Relaxed structures from a DFT study of Bi on P's site at the In core of the 30° Shockley partial in InP (F-43m)

They can include metastable forms and reference structures, such as a clean host or a free molecule. Learned potentials proposed many of the starting structures, and made any amorphous part.

The defect in the dipole's cell (BiIn288P287), relaxed in r2SCAN:
576
Lattice="22.3452 -20.4671 0.9988 21.172 20.4671 -0.9253 0 0 16.707" pbc="T T T"
P 13.009 9.776 -0.405
In 27.545 7.223 -0.257
P 27.511 9.779 -0.256
In 15.435 10.625 -0.273
In 29.907 10.642 -0.34
P 17.894 6.387 -0.228
P 25.14 6.375 -0.197
In 20.313 7.227 -0.193
P 20.285 9.782 -0.205
In 22.698 10.63 -0.201
P 15.476 13.188 -0.245
P 22.701 13.186 -0.158
In 17.899 14.047 -0.165
In 25.106 14.037 -0.195
P 17.984 16.604 -0.066
P 25.137 16.592 -0.109
In 15.858 0.439 0.031
In 20.405 17.47 -0.048
P 13.521 -0.483 0.138
In 27.982 -2.972 0.228
Bi 33.017 -3.698 0.275
In 13.547 -3.038 0.293
In 11.176 -6.57 0.487
In 32.951 -6.527 0.492
P 11.227 -4.054 0.496
P 8.737 -7.284 0.623
In 6.351 -3.006 0.742
In 35.677 -2.853 0.909
P 6.398 -0.443 0.876
In 4.065 0.469 0.999
P 42.975 -0.439 1.107
In 40.582 0.429 1.176
P 4.41 3.003 1.249
P 35.686 -0.333 1.309
In 6.861 3.83 1.307
P 6.921 6.385 1.421
In 35.93 3.884 1.523
P 9.978 -0.64 1.633
P 35.969 6.437 1.561
In 9.36 7.197 1.618
P 11.893 2.918 1.717
P 33.527 3.114 1.69
In 31.145 7.286 1.702
P 31.129 9.832 1.732
In 11.808 10.629 1.686
In 14.304 3.82 1.842
P 14.247 6.375 1.764
P 28.758 6.394 1.825
P 16.656 9.784 1.826
In 26.31 10.629 1.839
P 19.181 2.975 1.95
In 28.82 3.835 1.884
P 21.523 6.377 1.901
In 16.669 7.226 1.851
In 23.934 7.224 1.89
P 23.903 9.781 1.883
In 19.075 10.633 1.882
P 19.097 13.191 1.926
P 26.305 13.185 1.878
In 21.511 14.046 1.941
P 31.24 -0.41 2
P 26.423 2.972 1.952
In 21.593 3.822 1.964
P 21.579 16.603 2.038
In 23.987 17.471 2.006
P 24.167 -0.441 2.103
In 12.246 0.408 2.142
In 19.342 0.426 2.129
In 26.566 0.418 2.068
P 16.943 -0.43 2.182
P 19.533 -17.478 2.303
In 21.94 -16.617 2.254
P 22.007 -14.06 2.338
In 24.421 -13.211 2.343
In 21.991 -6.393 2.337
P 21.918 -3.839 2.258
In 17.098 -2.983 2.296
In 24.329 -2.992 2.263
In 33.518 0.644 2.343
In 17.2 -13.193 2.401
P 24.442 -10.652 2.372
P 17.2 -10.639 2.428
In 19.608 -9.795 2.377
In 26.862 -9.808 2.416
P 19.58 -7.239 2.357
P 26.852 -7.249 2.382
In 14.75 -6.407 2.448
P 14.705 -3.85 2.408
P 29.175 -3.837 2.374
In 29.277 -6.397 2.459
In 9.964 -3.104 2.479
In 31.56 -2.899 2.528
P 31.728 -10.698 2.561
In 12.374 -9.821 2.569
P 12.356 -7.271 2.611
P 34.183 -7.274 2.636
In 7.533 -6.436 2.719
In 36.61 -6.415 2.833
P 7.562 -3.885 2.78
In 7.83 0.429 2.806
P 36.738 -3.856 2.993
In 39.166 -3.006 3.057
P 2.984 -0.437 3.107
In 0.596 0.438 3.168
P 39.397 -0.453 3.254
In 37.018 0.411 3.381
P 8.138 2.928 3.379
P 37.111 2.986 3.585
In 10.595 3.721 3.746
P 10.587 6.303 3.73
In 34.774 7.269 3.667
In 32.382 3.986 3.802
P 32.345 6.515 3.794
In 13.008 7.194 3.841
P 13.019 9.761 3.79
In 29.924 10.658 3.832
In 27.552 7.242 3.914
P 27.522 9.798 3.918
In 15.438 10.63 3.909
P 15.464 13.193 3.94
P 15.526 2.966 3.967
P 30.024 3.002 3.97
In 17.951 3.816 4.023
In 25.212 3.826 4.032
P 17.888 6.373 3.95
P 25.148 6.382 3.975
In 20.307 7.223 3.985
P 20.287 9.78 3.971
In 22.701 10.634 3.975
P 22.718 13.194 4.017
In 17.89 14.037 4.02
In 25.126 14.054 3.981
In 30.102 0.431 4.117
P 22.811 2.971 4.058
P 17.983 16.593 4.146
P 25.198 16.616 4.066
In 20.394 17.466 4.143
P 20.575 -0.438 4.202
P 27.721 -0.443 4.195
In 15.658 0.422 4.232
In 22.968 0.42 4.182
P 23.136 -17.471 4.341
In 25.555 -16.609 4.344
In 20.712 -2.99 4.341
In 18.331 -16.618 4.404
P 25.631 -14.053 4.435
In 20.8 -13.205 4.433
P 23.203 -7.243 4.434
In 18.375 -6.397 4.448
P 18.312 -3.844 4.377
P 25.529 -3.847 4.381
In 27.939 -2.989 4.43
P 13.219 -0.438 4.367
P 18.393 -14.057 4.477
In 28.056 -13.207 4.5
P 20.812 -10.647 4.464
P 28.092 -10.645 4.515
In 16 -9.801 4.528
In 23.225 -9.8 4.457
P 15.973 -7.249 4.519
In 25.622 -6.402 4.459
In 13.474 -2.989 4.474
P 13.601 -10.655 4.624
In 30.522 -9.797 4.626
P 30.534 -7.222 4.566
P 32.995 -3.727 4.582
In 11.114 -6.361 4.672
In 32.953 -6.313 4.663
P 11.058 -3.769 4.689
P 8.732 -7.256 4.798
In 6.44 -2.998 4.91
In 35.465 -2.956 5.044
P 6.745 -0.438 5
In 4.301 0.431 5.141
In 33.599 0.651 5.14
P 42.901 -0.441 5.302
In 40.513 0.432 5.387
P 4.45 2.985 5.415
P 35.854 -0.458 5.494
In 6.887 3.82 5.464
P 6.936 6.382 5.583
In 35.953 3.902 5.689
P 35.976 6.45 5.746
In 9.368 7.207 5.785
In 11.8 10.672 5.841
P 11.843 2.883 5.925
P 33.566 3.105 5.861
In 31.138 7.299 5.899
P 31.126 9.842 5.913
In 14.276 3.787 6.033
In 28.801 3.853 6.033
P 14.236 6.349 5.95
P 28.749 6.409 6.001
In 16.661 7.213 6.028
P 16.655 9.773 6.003
In 26.309 10.626 6.014
P 19.187 2.974 6.122
P 26.409 2.978 6.127
In 21.598 3.822 6.137
P 21.525 6.376 6.075
In 23.935 7.223 6.063
P 23.903 9.778 6.058
In 19.076 10.624 6.06
P 19.102 13.182 6.101
P 26.3 13.179 6.06
In 21.515 14.043 6.112
P 31.462 -0.376 6.172
P 21.593 16.601 6.209
In 23.998 17.48 6.166
P 16.964 -0.441 6.276
P 24.136 -0.442 6.297
In 19.356 0.424 6.262
In 26.525 0.424 6.265
In 21.93 -16.612 6.435
P 21.906 -3.84 6.448
P 19.522 -17.476 6.484
P 22.004 -14.055 6.516
In 24.417 -13.196 6.521
P 24.447 -10.639 6.547
P 19.577 -7.238 6.543
In 21.988 -6.395 6.519
P 14.705 -3.86 6.533
P 29.25 -3.809 6.522
In 17.095 -2.992 6.45
In 24.314 -2.992 6.453
In 17.207 -13.188 6.579
P 17.202 -10.635 6.614
In 19.609 -9.793 6.558
In 26.87 -9.794 6.595
P 26.865 -7.233 6.558
In 14.755 -6.415 6.605
In 29.289 -6.372 6.632
In 31.677 -2.901 6.585
In 12.104 0.4 6.564
P 31.732 -10.685 6.734
In 12.373 -9.826 6.704
P 12.358 -7.277 6.699
P 34.166 -7.221 6.779
In 7.529 -6.45 6.907
In 9.93 -3.102 6.918
In 36.599 -6.401 7.023
P 7.533 -3.904 7
P 36.657 -3.843 7.145
In 39.096 -2.992 7.22
P 3.017 -0.425 7.195
In 7.686 0.449 7.233
In 0.621 0.439 7.288
P 39.32 -0.439 7.471
In 36.927 0.454 7.619
P 8.094 2.968 7.58
P 9.935 -0.63 7.744
P 37.103 3.01 7.769
In 34.758 7.284 7.845
In 10.564 3.745 7.941
In 32.361 3.907 7.948
P 10.579 6.323 7.906
P 13.011 9.787 7.948
P 32.35 6.46 7.96
In 13.001 7.215 8.01
In 29.907 10.644 8.013
P 15.559 2.966 8.139
P 29.991 3.012 8.122
P 17.898 6.384 8.126
In 27.54 7.234 8.095
P 20.29 9.779 8.149
P 27.509 9.787 8.097
In 15.438 10.632 8.082
P 15.471 13.194 8.111
In 30.168 0.464 8.196
P 22.802 2.971 8.239
In 17.969 3.833 8.195
In 25.207 3.825 8.211
P 25.137 6.38 8.155
In 20.316 7.225 8.161
In 22.702 10.627 8.152
P 22.706 13.183 8.195
In 17.895 14.042 8.188
In 25.11 14.036 8.159
P 25.145 16.591 8.243
P 27.775 -0.429 8.332
P 17.974 16.6 8.288
In 20.397 17.471 8.306
P 20.523 -0.433 8.387
In 15.86 0.435 8.384
In 22.925 0.418 8.368
P 23.145 -17.472 8.508
In 25.566 -16.611 8.503
P 25.563 -3.835 8.545
In 20.682 -2.985 8.518
P 13.523 -0.484 8.492
In 18.334 -16.617 8.589
P 25.635 -14.054 8.601
In 20.801 -13.205 8.612
P 20.819 -10.646 8.641
In 23.231 -9.797 8.635
P 23.212 -7.24 8.61
In 18.358 -6.393 8.627
In 25.629 -6.392 8.633
P 18.28 -3.837 8.556
In 13.548 -3.038 8.646
In 27.983 -2.975 8.576
P 18.394 -14.057 8.657
In 28.064 -13.218 8.667
P 28.094 -10.653 8.689
In 15.982 -9.796 8.706
P 15.951 -7.24 8.701
P 30.53 -7.224 8.741
P 32.986 -3.743 8.707
P 13.572 -10.627 8.803
In 30.52 -9.798 8.802
In 11.177 -6.569 8.839
In 32.953 -6.323 8.838
P 11.227 -4.054 8.849
P 8.737 -7.281 8.976
In 6.358 -3.005 9.095
In 35.423 -2.928 9.219
P 6.401 -0.442 9.229
In 4.069 0.473 9.352
P 42.969 -0.438 9.462
In 40.573 0.424 9.533
P 35.624 -0.395 9.644
P 4.414 3.007 9.602
In 6.864 3.836 9.66
P 6.925 6.392 9.774
In 35.925 3.887 9.876
P 35.967 6.438 9.914
P 9.98 -0.64 9.986
P 33.519 3.13 10.037
In 9.364 7.207 9.969
In 11.8 10.671 10.016
P 11.895 2.918 10.069
P 14.252 6.37 10.109
In 31.143 7.29 10.054
P 31.128 9.836 10.085
In 14.306 3.817 10.192
In 28.81 3.848 10.224
P 28.754 6.404 10.174
In 16.672 7.226 10.203
In 23.934 7.225 10.247
P 16.66 9.784 10.177
P 23.904 9.781 10.239
In 19.079 10.63 10.234
In 26.311 10.631 10.196
P 26.307 13.186 10.234
P 31.254 -0.442 10.314
P 19.181 2.974 10.305
P 26.416 2.977 10.301
In 21.593 3.823 10.32
P 21.523 6.377 10.258
P 19.1 13.187 10.275
In 21.514 14.043 10.291
In 26.555 0.422 10.406
P 21.588 16.601 10.38
In 23.993 17.471 10.354
P 16.942 -0.431 10.537
P 24.158 -0.439 10.45
In 12.248 0.408 10.495
In 19.341 0.426 10.484
In 21.939 -16.617 10.608
P 21.906 -3.84 10.607
In 24.313 -2.99 10.604
P 19.533 -17.482 10.658
P 22.007 -14.06 10.691
In 24.423 -13.209 10.696
P 24.445 -10.65 10.725
In 19.607 -9.796 10.729
P 19.578 -7.241 10.71
P 26.854 -7.246 10.734
In 21.988 -6.394 10.689
P 29.22 -3.833 10.694
In 17.096 -2.984 10.652
In 31.644 -2.946 10.698
In 33.503 0.662 10.672
In 17.198 -13.194 10.754
P 17.199 -10.64 10.781
In 26.866 -9.805 10.768
In 14.75 -6.406 10.802
In 29.275 -6.39 10.806
P 14.704 -3.85 10.762
In 9.967 -3.104 10.833
P 31.731 -10.685 10.912
In 12.372 -9.818 10.922
P 12.355 -7.268 10.965
P 34.167 -7.22 10.956
In 7.535 -6.436 11.073
P 7.565 -3.885 11.134
In 36.601 -6.398 11.188
In 7.831 0.429 11.159
P 36.66 -3.837 11.295
In 39.111 -3.008 11.38
P 2.984 -0.437 11.458
In 0.596 0.438 11.519
P 39.37 -0.458 11.602
In 36.977 0.373 11.718
P 8.138 2.928 11.731
P 37.097 2.959 11.929
In 34.771 7.272 12.018
In 10.595 3.721 12.097
P 10.587 6.303 12.078
P 32.342 6.52 12.146
P 13.022 9.758 12.106
In 32.376 3.992 12.152
In 13.009 7.192 12.178
In 29.925 10.657 12.187
P 15.526 2.966 12.321
P 30.018 3.005 12.297
P 17.888 6.373 12.304
P 25.149 6.382 12.331
In 20.307 7.223 12.34
In 27.553 7.241 12.271
P 20.287 9.781 12.326
P 27.522 9.797 12.274
In 15.437 10.635 12.255
In 22.701 10.634 12.331
P 15.463 13.198 12.286
In 25.126 14.054 12.335
In 30.083 0.437 12.41
P 22.811 2.971 12.414
In 17.952 3.816 12.378
In 25.213 3.825 12.386
P 22.718 13.193 12.371
In 17.889 14.037 12.365
P 25.198 16.615 12.418
P 27.709 -0.444 12.528
In 22.968 0.419 12.535
P 17.986 16.594 12.451
In 20.395 17.466 12.475
P 20.575 -0.439 12.557
In 15.659 0.422 12.588
P 23.137 -17.472 12.693
In 25.556 -16.61 12.697
P 25.518 -3.852 12.71
P 18.312 -3.843 12.732
In 20.711 -2.99 12.696
In 27.922 -2.992 12.729
P 13.22 -0.438 12.722
In 18.317 -16.629 12.754
P 18.387 -14.066 12.829
P 25.631 -14.054 12.788
In 20.794 -13.211 12.785
P 20.809 -10.651 12.816
In 23.222 -9.803 12.808
P 23.2 -7.247 12.786
In 18.375 -6.397 12.802
In 25.619 -6.406 12.81
P 32.991 -3.725 12.821
In 13.474 -2.989 12.83
In 28.055 -13.208 12.854
P 28.092 -10.646 12.869
In 16 -9.8 12.881
P 15.973 -7.249 12.873
P 30.533 -7.225 12.912
P 13.6 -10.653 12.977
In 30.522 -9.801 12.982
In 11.113 -6.361 13.027
In 32.95 -6.313 13.014
P 11.058 -3.769 13.045
P 8.732 -7.257 13.153
In 6.44 -2.999 13.264
In 35.457 -2.956 13.398
P 6.745 -0.44 13.352
In 4.301 0.428 13.493
In 33.587 0.665 13.467
P 42.895 -0.442 13.647
In 40.505 0.431 13.729
P 4.448 2.982 13.768
In 6.886 3.814 13.816
P 35.829 -0.458 13.856
P 6.933 6.374 13.936
In 35.949 3.902 14.029
P 35.975 6.45 14.095
In 9.365 7.197 14.136
P 33.561 3.111 14.211
In 11.813 10.631 14.17
P 11.841 2.883 14.277
P 14.232 6.352 14.296
In 31.138 7.296 14.256
P 31.126 9.84 14.268
In 14.274 3.789 14.384
In 28.809 3.838 14.382
P 21.525 6.376 14.431
P 28.753 6.397 14.353
In 16.658 7.215 14.379
In 23.936 7.222 14.419
P 16.651 9.775 14.352
P 23.902 9.777 14.414
In 19.072 10.627 14.411
In 26.309 10.623 14.371
P 26.299 13.177 14.415
P 31.414 -0.302 14.479
P 19.188 2.974 14.478
P 26.413 2.973 14.479
In 21.6 3.821 14.494
P 19.099 13.186 14.45
In 21.513 14.045 14.463
In 23.993 17.479 14.515
P 16.966 -0.44 14.632
P 24.139 -0.445 14.648
In 19.359 0.424 14.618
In 26.528 0.419 14.611
P 21.586 16.604 14.551
In 31.518 -2.821 14.676
P 19.518 -17.477 14.831
In 21.926 -16.615 14.785
P 21.914 -3.841 14.799
P 29.171 -3.825 14.835
In 17.097 -2.991 14.807
In 24.324 -2.995 14.8
P 22 -14.057 14.868
In 17.206 -13.188 14.93
In 24.413 -13.201 14.873
P 24.441 -10.644 14.9
In 19.609 -9.794 14.911
In 26.863 -9.802 14.947
P 19.578 -7.238 14.896
P 26.858 -7.241 14.91
In 21.989 -6.396 14.872
P 14.707 -3.86 14.888
In 12.102 0.4 14.917
P 17.201 -10.635 14.966
In 14.756 -6.415 14.96
In 29.286 -6.39 14.977
P 31.731 -10.698 15.086
In 12.373 -9.827 15.058
P 12.358 -7.278 15.054
P 34.185 -7.275 15.101
In 7.527 -6.452 15.262
In 9.928 -3.103 15.273
In 36.604 -6.402 15.378
P 7.53 -3.905 15.355
P 36.72 -3.841 15.471
In 39.147 -2.996 15.541
P 3.014 -0.426 15.546
In 0.617 0.436 15.636
In 7.684 0.446 15.586
P 39.331 -0.441 15.819
P 8.092 2.964 15.934
In 36.948 0.478 15.955
P 9.934 -0.631 16.098
P 37.107 3.029 16.111
In 34.76 7.28 16.198
In 10.562 3.742 16.295
In 32.366 3.898 16.31
P 10.577 6.318 16.26
P 32.352 6.454 16.316
In 13 7.207 16.363
P 15.555 2.971 16.493
P 29.994 3.007 16.48
In 17.967 3.835 16.548
In 30.158 0.457 16.568
P 22.808 2.967 16.594
In 25.214 3.819 16.567
P 20.529 -0.434 16.742
P 27.768 -0.431 16.688
In 22.934 0.414 16.724
P 23.139 -17.476 16.858
In 18.339 -16.61 16.938
In 25.56 -16.62 16.855
P 18.288 -3.836 16.911
P 25.564 -3.839 16.899
In 20.693 -2.986 16.873
P 18.396 -14.052 17.009
P 25.625 -14.066 16.953
In 20.802 -13.203 16.966
In 28.052 -13.24 17.02
P 28.07 -10.68 17.042
P 20.818 -10.645 16.994
In 23.231 -9.798 16.989
P 23.212 -7.241 16.963
In 18.36 -6.392 16.981
In 25.63 -6.395 16.988
In 15.983 -9.796 17.06
P 30.493 -7.281 17.094
P 15.953 -7.24 17.054
P 13.573 -10.63 17.156
In 30.494 -9.844 17.156
